Calculated properties

crystal	case	functional	remark	result
ZrC/GaAs(001)	-	r²SCAN with HSE06 band edges	this method failed a lab check: a barrier's change between two contacts on one III–V crystal; this method failed a lab check: a barrier's change between two nitrides or other such compounds on Si or Ge	E_c − E_F at the interface 0.12 eV; E_F − E_v at the interface 1.10 eV
ZrGa2/AlN(10-10)	-	r²SCAN with HSE06 band edges	this method failed its lab check	E_c − E_F at the interface 2.38 eV; E_F − E_v at the interface 3.23 eV
Zr2Si/CdTe(001)	-	r²SCAN with HSE06 band edges	this method failed its lab check	E_c − E_F at the interface 0.73 eV; E_F − E_v at the interface 0.51 eV
hexagonal Mg(0001) on grossite CaAl4O7(11-1)	-	r²SCAN+rVV10 with HSE06 band edges	this method failed a lab check: a barrier's change between two metals on one substrate	E_c − E_F at the interface 1.26 eV; E_F − E_v at the interface 4.62 eV
C49-TiSi2/GaN(0001)	-	r²SCAN with HSE06 band edges	this method failed its lab check	E_c − E_F at the interface 0.31 eV; E_F − E_v at the interface 2.84 eV
PtSi/Si(110), with In segregated at the interface	-	r²SCAN with HSE06 band edges	this method failed its lab check	E_c − E_F at the interface 0.66 eV; E_F − E_v at the interface 0.46 eV
NbTe2 on β-Ga2O3(001)	-	r²SCAN with HSE06 band edges	this method failed its lab check	E_c − E_F at the interface 0.47 eV; E_F − E_v at the interface 3.72 eV
phosphorus replacing silicon at the interface between Pt2Si(001) and Si(001)	incorporated dose: 1.69x10^14 at/cm2	r2SCAN	the Fermi level reaches a band edge; an idealized interface; this method failed its lab check	electron barrier height -0.02 eV; SBH for holes 0.80 eV